First-principles data

BiSbTe3 (space group P2/m), Sb-site Mg, an ordered alloy, with the pure elements as reservoirs by HSE (remark: an unsure finite-size correction; not checked against measurements) => E_form (EF at midgap) -1.70 eV, favored charge state for the Fermi level at the gap center -1 e, formation energy at the VBM for charge state -1 -1.38 eV
CH3* + SiF2* formation from SiF2CH3* on the (210) plane of HfSi with a terminating Si layer (unit cell edges b < c < a) by RPBE//rev-vdW-DF2 (remark: not checked against measurements) => energy change of the surface reaction, each species adsorbed on its own 0.92 eV
reaction Al(C2H5)3* → Al(C2H5)2* + C2H5* on Al/Sc-terminated Al3Sc(111) precovered with 2.5 Me-amd per nm², 2.03 nm² cell, Me-amd: N,N'-dimethylacetamidinate by harmonic transition-state theory on RPBE//rev-vdW-DF2 (remark: the layer rearranges into a higher form than its reference, and a lower one may exist; may be too fast, as any rise to the separated fragments isn't counted) => log10 of the reactive uptake coefficient at 300 °C, excluding site blocking by the layer -21.7
gaseous Co(CO)(NO)(thf), name: carbonyl(nitrosyl)(tetrahydrofuran)cobalt by ωB97M-V//ωB97X-D3(BJ) (remark: not checked against measurements; spin-contaminated) => vertical ionization energy 6.62 eV, adiabatic ionization potential 6.31 eV, electron affinity (adiabatic, anion in loosely held pieces) 0.79 eV